- Re2LuC2 (Cmcm, orthorhombic): DFT-r2SCAN cell volume per atom 13 A^3/atom
- PdLi2H6 (Fm-3m, cubic): r²SCAN+rVV10 formation energy per atom -0.2 eV per atom
- Sr2PCl (I4_1/amd, tetragonal): r²SCAN+rVV10 cell volume per atom 29 A^3/atom
- BiTlF4 (P4/mmm, tetragonal): DFT-r2SCAN magnetization M 0.0 Bohr magnetons per atom
- Li2CdPb (F-43m): DFT-r2SCAN ρ_calc 6.69 g cm⁻³, E_compound − E_competing phases 11 meV/atom, E_coh per atom 2.06 eV per atom, total DOS at the Fermi energy 0.11 per eV per atom
- Si: the Si(001) surface with 2 As and 4 H added, structure c9eaf5: DFT-r2SCAN net change in energy since the start -2.77 eV
- MgSeO3 (Pnma): DFT-r2SCAN magnetization M 0.0 Bohr magnetons per atom
- KNa2BN2 (I4/mmm): r²SCAN+rVV10 magnetization M 0.0 Bohr magnetons per atom